trigonal Ag2C2O6Sr (P-3) by rev-vdW-DF2 -> E_f -1.5 eV/atom